Simulation summary

Crystal  Symmetry  Theory  off-diagonal fraction κOD/κL at 300 K from phonon Boltzmann transport at the HSE06 level [%]  Mode-averaged relative phonon linewidth ⟨Γ/ω⟩ (HSE06 + BTE, 300 K) [%]
SrLaMnNbO6  Pc  Boltzmann equation in the hybrid HSE06  19.16  3.70
Sr2Mn2OSe2F2  I4/mmm  Boltzmann equation in the hybrid HSE06  14.16  5.18